Computed values

With r2SCAN meta-GGA, we obtain for the (103) facet of ThNH (No. 129) a surface formation energy of 0.95 J/m².
With r2SCAN meta-GGA, we obtain for the (001) facet of NaLiO (No. 62) a surface formation energy of 0.66 J/m².
Calculations on the (112) facet of AgIn(SO4)2 (No. 12) with r2SCAN meta-GGA yield a surface formation energy of 0.41 J/m².
Calculations on the (0001) surface of Sc2Ta3Hg2C4 (P-3m1) with r2SCAN meta-GGA yield a surface formation energy of 0.80 J/m².
With r2SCAN meta-GGA, we obtain for the (11-20) facet of Zr30In5CBi18 (No. 166) a surface formation energy of 0.93 J/m².
With r2SCAN meta-GGA, we obtain for the (130) facet of Y2AlSi2 (No. 71) a surface formation energy of 1.28 J/m².
Calculations on the (100) facet of Ag3TaTe4 (No. 6) with r2SCAN meta-GGA yield a surface formation energy of 0.04 J/m².
With r2SCAN+rVV10, we obtain for the (041) surface of LaI2Br (Cmcm) a surface formation energy of 0.10 J/m².
Calculations on the (21-30) surface of Zr3WOs3 (R-3) with r2SCAN meta-GGA yield a surface formation energy of 2.60 J/m².
With r2SCAN meta-GGA, we obtain for the (210) facet of beta-silver gallate (remark: may be polar) a surface formation energy of 1.03 J/m².
With r2SCAN meta-GGA, we obtain for the (0001) facet of Mg2Ni3Pt (No. 194) a surface formation energy of 1.75 J/m².
With r2SCAN meta-GGA, we obtain for the (111) surface of Nb35WN18 (Cm) a surface formation energy of 2.59 J/m².
Calculations on the (101) surface of FeIrAl2 (I4/mmm) with r2SCAN meta-GGA yield a surface formation energy of 2.04 J/m².
With r2SCAN meta-GGA, we obtain for the (100) facet of LuMgAlO4 (No. 62) a surface formation energy of 1.46 J/m².
With r2SCAN+rVV10, we obtain for the (11-1) facet of Sr2Pt2In (No. 15) a surface formation energy of 0.95 J/m².
Calculations on the (010) facet of Cd3ZnTe2Se2 (No. 31) with r2SCAN+rVV10 yield a surface formation energy of 0.37 J/m².